Simulation summary

Crystal	System	Method	Bader net atomic charge of the reacting Ru at the saddle point [e]	Bader net atomic charge of the reacting C at the saddle point [e]	Bader net atomic charge of the reacting H at the saddle point [e]
bare Ru(0001) surface	reaction Ni(dmap)2 → C10H23N2NiO2* + H* (by C-H scission; Ni(dmap)2 = bis(1-dimethylamino-2-propoxo)nickel), A = 1.57 nm² per cell	r²SCAN+rVV10	0.05	0.13	-0.01